DFT results

crystal  symmetry  system  functional  remark  result
perovskite CaNbO3  -  (001) surface plane, 5.5 Å thick film  HSE06  -  theoretical E_g 0.0 eV
intermetallic La8PtPd5  I-4  substitutional lithium on the palladium site (Li(Pd)) (site 1 of 2), on 1 of 10 sublattice sites  HSE06  -  substitution energy E_sub 2.4 eV
intermetallic BaPt2In  R-3m  (11-20) surface plane, 4.6 Å thick film  AM05  -  density of electronic states g(E) within roughly 0.2 eV on either side of the Fermi level 0.436 states/eV per atom
NbSe2I2  C2/m  -  LDA  -  theoretical E_g 0.9 eV
barium tin oxide BaSn2O3  Imma  (001) surface plane, 15.4 Å thick film  LAK  doubtful: it includes the strain energy of another functional's geometry  surface energy γ 0.3 J/m²
intermetallic W11Mo5  Pm  -  r2SCAN  -  a 6.326 Å; b lattice parameter 6.327 Å; c 6.328 Å
BaSiF6  R-3m  (11-20) surface plane, 3.6 Å thick film  LDA  doubtful: it includes the strain energy of another functional's geometry  surface energy γ 0.5 J/m²
intermetallic TaW5  C2/m  (110) surface plane, 6.0 Å thick film  r2SCAN  -  mean nearest-neighbor separation 2.588 Å; slab thickness between the outermost nuclei 4.611 Å; separation of the closest pair of atoms 2.551 Å